Computed values

crystal; method; log₁₀(ρc in Ω·cm²)
substitutional B on Si site 1 (1 Ti and 4 Si neighbors) in layer 2 of the a-Ti0.50Si0.50/Si interface (sample 11); a tunnelling model on HSE06 + spin-orbit coupling; -8.62
P substituting for Ge in plane 2 (site 3, 1 Ge and 3 Si neighbors) at the a-Ti0.33(Si,Ge)0.67/Si0.5Ge0.5 interface, sample 3; a tunnelling model on HSE06 + spin-orbit coupling; -9.43
B at film void site 3 (neighbors Ti ×3, Ge ×4, Si ×1) in a-Ti0.50(Si,Ge)0.50/Si0.5Ge0.5 contact stack sample #16; a tunnelling model on HSE06 + spin-orbit coupling; -9.15
substitutional P on Si site 4 (1 Ti and 4 Si neighbors) in layer 2 of the a-Ti0.33Si0.67/Si interface (sample 2); a tunnelling model on HSE06 + spin-orbit coupling; -9.04
substitutional Sb on Si site 1 (1 Ni and 3 Si neighbors) in layer 1 of the a-Ni0.50Si0.50/Si interface (sample 4); a tunnelling model on HSE06 + spin-orbit coupling; -8.84